DFT results

compound, space group, case, functional, remark, γ_surf [J m-2]
scandium hafnium tin carbide (Sc3HfSn2C2), P3m1, "(11-20) face, 6.7 Å slab", HSE06 hybrid DFT, doubtful: it includes the strain energy of another functional's geometry, 1.8
sodium nickel oxide (NaNiO2), P2_1/c, "(010) face, 4.5 Å slab", r2SCAN meta-GGA, -, 1.3
strontium iridium arsenide (SrIr2As2), I4/mmm, "(100) face, 6.1 Å slab", TM, doubtful: it includes the strain energy of another functional's geometry, 1.4
Hf-Al compound Hf3Al2, P4_2/mnm, "(100) face, 7.5 Å slab", r²SCAN+SOC, doubtful: it includes the strain energy of another functional's geometry, 2.2
corundum-type indium(III) oxide (11-20), -, 8.3 Å slab, HISS, doubtful: it includes the strain energy of another functional's geometry, 1.5
ordered CaS0.8Se0.2 (100), C2/m, 11.6 Å slab, MS1, doubtful: it includes the strain energy of another functional's geometry, 1.3
Ba-Sr-Ca compound BaSr4Ca8, C2/m, "(110) face, 15.5 Å slab", optB88-vdW, doubtful: it includes the strain energy of another functional's geometry, 0.5
sodium copper fluoride (Na2CuF4), P2_1/c, "(010) face, 13.8 Å slab", CHGNet 0.3.0 (machine-learned potential), -, 0.4